Simulation summary

Compound & Case & Method & Remark & Result \\
\hline
gas-phase protolysis ScCp3 + CH3OH → Sc(CH3O)Cp2 + CpH & - & PW6B95-D3(BJ)//ωB97X-D3(BJ) & the same calculation in ωB97M-V missed its lab check on transition metals' reaction enthalpies & 298 K reaction enthalpy -30.5 kJ/mol \\
the gas-phase ligand exchange Rh(MeCp)(chd) + AlCl3 → Rh(chd)Cl + Al(MeCp)Cl2 & chd: 1,3-cyclohexadiene & ωB97M-V//ωB97X-D3(BJ) & not checked against measurements & 298 K reaction enthalpy 138.6 kJ/mol; Δ_rG(100 °C, 1 bar) 129.9 kJ/mol; Δ_rG(200 °C, 1 bar) 128.0 kJ/mol; Δ_rG(300 °C, 1 bar) 126.2 kJ/mol; Δ_rG(400 °C, 1 bar) 124.5 kJ/mol \\
oxidative addition reaction Mo(C₆H₆)(CO)₂ + CH₃OH → MoH(C₆H₆)(CH₃O)(CO)₂ in the gas phase & - & r²SCAN-D4//ωB97X-D3(BJ) & the same calculation in ωB97M-V missed its lab check on transition metals' reaction enthalpies; the path may end in a higher isomer of the product & 298 K reaction enthalpy -73.3 kJ/mol \\
RhCl₃ + GeH₄ → RhHCl₂ + GeH₃Cl (gas-phase ligand exchange) & - & r²SCAN-D4//ωB97X-D3(BJ) & not checked against measurements; a ground state's spin is unsure & 298 K reaction enthalpy -87.0 kJ/mol \\
the gas-phase ligand exchange SiH2(OCH3)2 + SiH4 → SiH3OCH3 + SiH3OCH3 & - & ωB97M-V//ωB97X-D3(BJ) & not checked against measurements & 298 K reaction enthalpy 30.3 kJ/mol; Δ_rG(100 °C, 1 bar) 19.1 kJ/mol; Δ_rG(200 °C, 1 bar) 15.6 kJ/mol; Δ_rG(300 °C, 1 bar) 12.0 kJ/mol; Δ_rG(400 °C, 1 bar) 8.3 kJ/mol \\
gas-phase abstraction Rh(EtCp)(chd) + CH3 → Rh(cyclo[C(CHCH3)CHCHCHCH])(chd) + CH4 & chd: 1,3-cyclohexadiene & PW6B95-D3(BJ)//ωB97X-D3(BJ) & the same calculation in ωB97M-V missed its lab check on transition metals' reaction enthalpies & 298 K reaction enthalpy -77.4 kJ/mol \\
gas-phase reaction TaCl₄I + HI → TaCl₃I₂ + HCl & - & ωB97M-V//ωB97X-D3(BJ) & this method missed its lab check on transition metals' reaction enthalpies & 298 K reaction enthalpy 16.6 kJ/mol; Δ_rG(100 °C, 1 bar) 18.0 kJ/mol; Δ_rG(200 °C, 1 bar) 18.6 kJ/mol; Δ_rG(300 °C, 1 bar) 19.2 kJ/mol; Δ_rG(400 °C, 1 bar) 19.8 kJ/mol \\
gas-phase reaction Si(OCH₃)(OH)₃ + H₂O → Si(OH)₄ + CH₃OH & - & CCSD(T)//ωB97X-D3(BJ) & - & 298 K reaction enthalpy 3.8 kJ/mol \\
gas-phase reaction Al(CH₃O)Cl₂ + CH₃OH → Al(CH₃O)₂Cl + HCl & - & PBE0-D3(BJ)//ωB97X-D3(BJ) & - & 298 K reaction enthalpy 24.2 kJ/mol \\
the gas-phase abstraction BCl3 + GeH3 → BCl2 + GeH3Cl & - & ωB97M-V//ωB97X-D3(BJ) & - & 298 K reaction enthalpy 96.9 kJ/mol; Δ_rG(100 °C, 1 bar) 91.4 kJ/mol; Δ_rG(200 °C, 1 bar) 90.0 kJ/mol; Δ_rG(300 °C, 1 bar) 88.7 kJ/mol; Δ_rG(400 °C, 1 bar) 87.4 kJ/mol \\
the gas-phase protolysis Sn(CH3)F3 + HF → SnF4 + CH4 & - & ωB97M-V//ωB97X-D3(BJ) & - & 298 K reaction enthalpy -16.8 kJ/mol; Δ_rG(100 °C, 1 bar) -9.2 kJ/mol; Δ_rG(200 °C, 1 bar) -7.4 kJ/mol; Δ_rG(300 °C, 1 bar) -5.4 kJ/mol; Δ_rG(400 °C, 1 bar) -3.3 kJ/mol \\
ligand-exchange reaction (cod)PtH(CH₃) + AlH₃ → (cod)PtH₂ + AlH₂(CH₃) in the gas phase & cod: 1,5-cyclooctadiene & PW6B95-D3(BJ)//ωB97X-D3(BJ) & not checked against measurements & 298 K reaction enthalpy -44.6 kJ/mol \\
gas-phase reaction In(CH₃)I₂ + HI → InI₃ + CH₄ & - & ωB97M-V//ωB97X-D3(BJ) & - & 298 K reaction enthalpy -139.2 kJ/mol; Δ_rG(100 °C, 1 bar) -128.8 kJ/mol; Δ_rG(200 °C, 1 bar) -125.8 kJ/mol; Δ_rG(300 °C, 1 bar) -122.5 kJ/mol; Δ_rG(400 °C, 1 bar) -119.2 kJ/mol \\
the gas-phase insertion TaH3Cp2 + SiH2 → TaH2(SiH3)Cp2 & - & PBE0-D3(BJ)//ωB97X-D3(BJ) & the same calculation in ωB97M-V missed its lab check on transition metals' reaction enthalpies & 298 K reaction enthalpy -287.1 kJ/mol \\
gas-phase reaction WBr₄I + HI → WBr₃I₂ + HBr & - & CCSD(T)//ωB97X-D3(BJ) & the same calculation in ωB97M-V missed its lab check on transition metals' reaction enthalpies; strong spin-orbit coupling is left out & 298 K reaction enthalpy -2.1 kJ/mol \\
InCl₃ + In(CH₃)₃ → In(CH₃)Cl₂ + In(CH₃)₂Cl (gas-phase ligand exchange) & - & PW6B95-D3(BJ)//ωB97X-D3(BJ) & not checked against measurements & 298 K reaction enthalpy -64.1 kJ/mol \\
gas-phase reaction CHCCHCCO → CHCCHC + CO & - & PBE0-D3(BJ) & not checked against measurements; a species has a lower, rearranged form & ΔH_298K of reaction 416.4 kJ/mol; reaction entropy change, ΔS_r, at 298 K and 1 bar 163 J/(mol K) \\
the gas-phase protolysis Pt(MeCp)(CH3)3 + CH3SH → Pt(CH3S)(MeCp)(CH3)2 + CH4 & - & PBE0-D3(BJ)//ωB97X-D3(BJ) & the same calculation in ωB97M-V missed its lab check on transition metals' reaction enthalpies & 298 K reaction enthalpy -77.3 kJ/mol \\
gas-phase reaction CH3C(CH3)NCHCH2 → CH3C(CH3)N + CH2CH & - & r²SCAN-D4//PBE0-D3(BJ) & not checked against measurements & ΔH_298K of reaction 342.0 kJ/mol \\
gas-phase Cu(dmap)2 + CH₃ ⟶ Cu(CH₃N(CH₃)CH₂C(CH₃)O)(dmap) + CH₄ & dmap: 1-dimethylamino-2-propoxide & PBE0-D3(BJ)//ωB97X-D3(BJ) & the same calculation in ωB97M-V missed its lab check on transition metals' reaction enthalpies & 298 K reaction enthalpy -141.8 kJ/mol \\
gas-phase reaction between ZrF₄ and SiCl₃ yielding ZrF₃ and SiCl₃F by abstraction & - & PW6B95-D3(BJ)//ωB97X-D3(BJ) & the same calculation in ωB97M-V missed its lab check on transition metals' reaction enthalpies & 298 K reaction enthalpy 12.5 kJ/mol \\
gas-phase reaction AlH(CH₃)Cl + H₂ → AlH₂Cl + CH₄ & - & PBE0-D3(BJ)//ωB97X-D3(BJ) & - & 298 K reaction enthalpy -8.0 kJ/mol \\
the gas-phase protolysis WH2Cp2 + HBr → WH2CpBr + CpH & - & PBE0-D3(BJ)//ωB97X-D3(BJ) & the same calculation in ωB97M-V missed its lab check on transition metals' reaction enthalpies & 298 K reaction enthalpy 120.5 kJ/mol \\
gas-phase ligand exchange Ir(acac)3 + AlH3 → IrH(acac)2 + AlH2(acac) & acac: acetylacetonate & PW6B95-D3(BJ)//ωB97X-D3(BJ) & not checked against measurements & 298 K reaction enthalpy -190.2 kJ/mol \\